Simulation summary

Q: What does HSE06 on r²SCAN+rVV10 geometries give for yttrium-doped HfO2 in the polar Pca2_1 phase, Y on 6.25% of cation sites with compensating V_O on 1.56% of O sites (stress-free, single Hf30Y2O63 special quasirandom structure, lowest-barrier path found without constraints for polarization reversal in 32 formula units) (remark: not checked against measurements)?
A: The switching barrier is 61.5 meV per formula unit.

Task: estimate the r²SCAN+rVV10 result for yttrium-doped Hf0.5Zr0.5O2 in the polar Pca2_1 phase, Y on 6.25% of cation sites with compensating V_O on 1.56% of O sites ((111) layer under equibiaxial strain of +3%, one Hf15Zr15Y2O63 special quasi-random cell, domain-wall-free switching through Pbcm with oxygen displaced across the cation layers) (remark: not checked against measurements).
Answer: switching barrier 169.7 meV per formula unit, energy of the reversed state relative to the start, with the dopants left in place -5.1 meV per formula unit, spontaneous polarization (half the charge switched along c) 74.0 μC/cm² and spontaneous polarization (normal to the film) 41.6 μC/cm²

Task: estimate the r²SCAN result for polar orthorhombic Hf0.5Zr0.5O2 with Ti substituting for 6.25% of the cations (film orientation (111), biaxial strain +2%, one Hf15Zr15Ti2O64 SQS, switching path: uniform, via tetragonal) (remark: not checked against measurements).
Answer: switching barrier 41.4 meV per formula unit, energy of the reversed state relative to the start, with the dopants left in place 6.6 meV per formula unit and spontaneous polarization (half the charge switched along c) 42.5 μC/cm²

Q: What does GGA-PBEsol give for wurtzite ZnO with Sc on 4.17% of the cation sites and compensating vacancies on 2.08% of the cation sites (stress-free, one quasi-random Zn45Sc2O48 cell, uniform polarization reversal through the layered hexagonal structure) (remark: not checked against measurements)?
A: The switching barrier is 91.8 meV per formula unit and the energy of the reversed state relative to the start, with the dopants left in place is -0.4 meV per formula unit.

Task: estimate the r²SCAN+rVV10 result for Y-doped wurtzite Al0.67Sc0.33N with Y on 8.33% of cation sites ((0001) film under 0% biaxial strain, one quasirandom Al28Sc16Y4N48 supercell, lowest of the unconstrained polarization-reversal paths found, 48 f.u. reversed) (remark: not checked against measurements).
Answer: switching barrier 67.6 meV per formula unit

Task: estimate the r²SCAN result for polar orthorhombic (Pca21) Hf0.5Zr0.5O2 with La on 3.12% of the cation sites, Y on 3.12% of the cation sites and compensating vacancies on 1.56% of the O sites (stress-free, one quasi-random Hf15Zr15LaYO63 cell, lowest unconstrained path found for polarization reversal in 32 formula units) (remark: not checked against measurements).
Answer: switching barrier 40.0 meV per formula unit

Task: estimate the r²SCAN+rVV10 result for wurtzite AlN with Mg on 25% of the cation sites and Mo on 8.33% of the cation sites (stress-free, one quasi-random Al32Mg12Mo4N48 cell, lowest unconstrained path found for polarization reversal in 48 formula units) (remark: not checked against measurements; may be too low).
Answer: switching barrier 78.8 meV per formula unit

Task: estimate the r²SCAN+rVV10 result for polar orthorhombic Hf0.5Zr0.5O2 with Ce substituting for 6.25% of the cations ((111) film under +2% biaxial strain, one quasirandom Hf15Zr15Ce2O64 supercell, lowest of the unconstrained polarization-reversal paths found, 32 f.u. reversed) (remark: not checked against measurements; the saddle is unconfirmed).
Answer: switching barrier 24.3 meV per formula unit

Q: What does LDA give for wurtzite AlN with Ga on 33.3% of the cation sites (stress-free, one quasi-random Al32Ga16N48 cell, lowest unconstrained path found for polarization reversal in 48 formula units) (remark: not checked against measurements)?
A: The switching barrier is 103.8 meV per formula unit.

Q: What does r²SCAN+rVV10 give for wurtzite GaN with Zr on 6.25% of the cation sites and compensating vacancies on 2.08% of the cation sites (stress-free, one quasi-random Ga44Zr3N48 cell, lowest unconstrained path found for polarization reversal in 48 formula units) (remark: not checked against measurements)?
A: The switching barrier is 103.0 meV per formula unit.

Task: estimate the LDA result for Sc-doped wurtzite AlN with Sc on 8.33% of cation sites ((0001) film under 0% biaxial strain, one quasirandom Al44Sc4N48 supercell, lowest of the unconstrained polarization-reversal paths found, 48 f.u. reversed) (remark: not checked against measurements).
Answer: switching barrier 85.0 meV per formula unit

Q: What does LDA give for zinc-doped ZrO2 in the polar Pca2_1 phase, Zn on 3.12% of cation sites with compensating V_O on 1.56% of O sites (at zero stress, one Zr31ZnO63 SQS realization, spatially uniform switching, roles of polar and spacer layers exchanged) (remark: not checked against measurements)?
A: The switching barrier is 36.2 meV per formula unit, the energy of the reversed state relative to the start, with the dopants left in place is 20.7 meV per formula unit and the spontaneous polarization (half the charge switched along c) is 51.8 μC/cm².